DFT results

| Compound | Symmetry | Theory | Result |
|---|---|---|---|
| DyMnGe | Pnma | r2SCAN | nearest neighbours (Mn–Ge) 2.60 Å; nearest neighbours (Dy–Ge) 2.98 Å |
| C14 PrMn₂ | P6₃/mmc | r2SCAN | shear modulus 34.2 GPa; Young's modulus 83.1 GPa; Poisson ratio 0.21; density 6.37 g/cm³; hydrostatic bulk modulus 48.4 GPa; universal anisotropy index 0.01 |
| C₁₈H₁₈Cl₂O | P1̄ | r2SCAN+rVV10 | computed least direct gap 4.34 eV |
| SrCaInN | Cmcm | r2SCAN | field gradient Vzz (N) -1.46 ×10²¹ V/m²; field gradient's asymmetry (N) 0.99; quadrupole coupling size (N) 0.719 MHz; highest NQR line (N) 0.717 MHz |